First-principles data

* cubic AgPd5Se8 (F-43m), (100) face: r²SCAN surface energy 0.52 J/m²
* rhombohedral Rh2Te3 (R-3c), (01-12) face: r²SCAN surface energy 0.50 J/m²
* tetragonal Ge2Hf3 (P4/mbm), (221) face: GGA-PBEsol surface energy 2.04 J/m²
* tetragonal CaDy3Mn4Si4 (P4mm), (001) face: r²SCAN surface energy 0.66 J/m²
* rhombohedral O14SnTi3Y4 (R-3m), (21-31) face: r²SCAN surface energy 1.34 J/m²
* In5AsP4 (I-4), (132) surface: r2SCAN+rVV10 surface energy 0.82 J/m²
* TiP-type AsHf (P6_3/mmc), (10-11) face: r²SCAN surface energy 1.36 J/m²
* Bi2(SeO3)2(SeO4) (C2/c), (110) surface: r²SCAN surface energy 0.30 J/m²
* TiW3 (Immm), (001) surface: r²SCAN surface energy 3.19 J/m²
* Ba3Te4O11 (P-1), (1-10) surface: r2SCAN+rVV10 surface energy 0.50 J/m²
* L10-ordered AuFe, (111) face: r²SCAN surface energy 1.44 J/m²
* tetragonal Hf3Si2 (P4/mbm), (100) face: r²SCAN surface energy 2.32 J/m²
* monoclinic Ag3Se8Sn4 (C2/m), (110) face: r2SCAN+rVV10 surface energy 0.44 J/m²
* orthorhombic As2Sc3Se (Immm), (105) face: GGA-PBEsol surface energy 0.89 J/m²
* Nb48BeSi15 (P1), (011) surface: r²SCAN surface energy 2.51 J/m²
* tetragonal Ir2MgTa (I4/mmm), (112) face: r²SCAN surface energy 1.99 J/m²
* hexagonal ruthenium(VI) oxide (RuO3) (P6_322), (10-12) face: r²SCAN surface energy 0.62 J/m²
* SmZrPt6 (Fm-3m), (110) surface: r²SCAN surface energy 1.98 J/m²
* rhombohedral C3Nb2Ta2 (R-3m), (10-14) face: r²SCAN surface energy 2.65 J/m²
* tetragonal AuMgPd2 (I4/mmm), (114) face: r²SCAN surface energy 1.26 J/m²
* monoclinic N36RhW18Zn17 (C2/m), (111) face: r²SCAN (remark: perhaps lowered by a distortion) surface energy 2.06 J/m²
* chalcopyrite BeGeP2, (211) face: r2SCAN+rVV10 surface energy 1.38 J/m²
* Zr8C5 (R-3m), (01-12) surface: r²SCAN surface energy 1.83 J/m²
* monoclinic S2Sc4Te3 (C2/m), (31-2) face: r²SCAN surface energy 0.39 J/m²
* monoclinic Ge2NiPt (P2_1/m), (11-1) face, ISPIN = 1: r²SCAN surface energy 1.20 J/m²
* orthorhombic BaF5Ga (P2_12_12_1), (111) face: r²SCAN surface energy 0.45 J/m²
* Tl2ZnSiTe4 (I-42m), (110) surface: r2SCAN+rVV10 surface energy 0.30 J/m²
* Ga2Al4O9 (P-3c1), (11-23) surface: r²SCAN surface energy 1.93 J/m²
* orthorhombic MoTiV2 (Immm), (112) face: r²SCAN surface energy 2.38 J/m²
* monoclinic Li2N5Ta3 (C2/m), (001) face: r²SCAN surface energy 1.38 J/m²
* WC-type ruthenium monoboride, (11-22) face: r2SCAN+rVV10 surface energy 3.27 J/m²
* cubic Ga15N16Sb (Im-3m), (100) face: r²SCAN surface energy 0.70 J/m²